Computed values

- Sc$_2$NiZn (#123): r²SCAN intraband plasma frequency 4.91 eV, root mean square (RMS) electron velocity on the Fermi surface 4.84 ×10⁵ m/s, resistivity–mean free path product (ρλ) 10.2 ×10⁻¹⁶ Ω m², ω$_p$,min 4.75 eV, largest intraband plasma frequency 5.22 eV, figure of merit ρλ along the optimal transport axis 9.04 ×10⁻¹⁶ Ω m²
- Cu$_{14}$ZnGe (#38): r²SCAN intraband plasma frequency 6.47 eV, root mean square (RMS) electron velocity on the Fermi surface 7.86 ×10⁵ m/s, resistivity–mean free path product (ρλ) 10.0 ×10⁻¹⁶ Ω m², ω$_p$,min 6.14 eV, largest intraband plasma frequency 6.94 eV, figure of merit ρλ along the optimal transport axis 9.02 ×10⁻¹⁶ Ω m²